| formula | space group | theory | net spin moment [μB per atom] |
|---|---|---|---|
| PbPt2Sc | Fm-3m, no. 225 | r²SCAN | 0.0 |
| FeLiCl4 | P21/c, no. 14 | r2SCAN+U+rVV10 | 0.0 |
| In3Ag2 | P-3m1, no. 164 | r²SCAN | 0.0 |
| V12PbO30 | P1, no. 1 | r2SCAN+U | 0.0 |